Simulation summary

Crystal  Symmetry  Theory  DOS at the Fermi level [per eV per atom]
orthorhombic BaCuS3Sr  Cmcm  r2SCAN+rVV10  0.62
cubic IrMg6PtSr2  Fm-3m  r2SCAN  0.36
trigonal Bi2Li3Pr  P-3m1  r2SCAN  0.027
Cr2SbS2  P21/m  r2SCAN  0.28
Pt2Te3S  C2/m  r2SCAN+rVV10  0.20
YAu4Al8Si  I4/mmm  r2SCAN  0.25
NiGe2P3  Imm2  r2SCAN  0.25
Ta2Ni4Zn3  P-3m1  r2SCAN  0.63
orthorhombic AlNTa3  Cmcm  r2SCAN  0.42
cubic Ca3NSi  Pm-3m  r2SCAN  0.58
orthorhombic La3NiSn2  Pnma  r2SCAN  0.37
monoclinic CeLi3Te6Th2  C2/m  r2SCAN+rVV10  0.67
monoclinic NiRh2Te4  C2/m  r2SCAN  0.31
orthorhombic In3La3Zn2  Cmcm  r2SCAN  0.41
tetragonal Ge4La2NiPd3  P-4m2  r2SCAN  0.59
cubic CuMnPdPt  F-43m  r2SCAN  0.22
Sc2AgAl8  P4/mmm  r2SCAN  0.36
rhombohedral GaInRh2Sc4  R-3m  r2SCAN  0.53
cubic Al2CPdTi3  Fd-3m  r2SCAN  0.91
tetragonal CaGe2PtRh  I-4m2  r2SCAN  0.51
orthorhombic BaBi2O5  Cmcm  r2SCAN  0.055
rhombohedral Ag2BaCa2Sn2  R-3m  r2SCAN  0.11
monoclinic Ag3Mg6Pd  P21/m  r2SCAN  0.28
orthorhombic AlFe2Sc6  Immm  r2SCAN  0.77
orthorhombic Hf2IrRu  Cmcm  r2SCAN  0.47
KFeCrS3  P21/m  r2SCAN  0.14
rhombohedral Ce6NbO12  R-3  r2SCAN+U  0.94
tetragonal C2CaCoMn  I-4m2  r2SCAN  0.51
cubic AlIrY4  F-43m  r2SCAN  0.64
Pt8Cu2Au  C2/m  r2SCAN  0.99
tetragonal AlFe2InRh4  P4/mmm  r2SCAN  0.41
monoclinic Bi4Pt  C2/c  r2SCAN+rVV10  0.35